First-principles data

Sc3SiN in Cmcm was studied in r2SCAN (remark: the magnetic order is undecided), where its net magnetic moment equals 0.08 μB per atom.

Within an optimally tuned hybrid (PBE-based, with a spin-orbit correction), RbLaNb2O7 in Imma is found to have a theoretical excess of the least direct gap over the band gap, by the optimally tuned hybrid of 0.04 eV.

Ga2Cu2TeSe3 in C2 was studied in strained cells' levels (r²SCAN, without spin-orbit coupling), where its electrons' deformation potential equals 6.6 eV.

Within r²SCAN, from the optical spectrum, Sb3SiSe6 in R3 (wavelength: 1400, thickness: 10) is found to have a plasma energy of the free electrons of 1.95 eV.

Ga2Pd (311) in Fm-3m was studied in r2SCAN, where its work function equals 4.21 eV.

Hf2Ba3O7 in I4/mmm was studied in r²SCAN+rVV10, where its volume equals 15.7 Å³ per atom.

Rh3Hf (111) in Pm-3m was studied in r2SCAN, where its work function equals 4.53 eV.

Within HSE06, on the structure from r²SCAN+U, of the electrons alone, at long wavelengths, V2HfO6 in C2/m is found to have a birefringence of 0.134 and a refractive index of 2.022.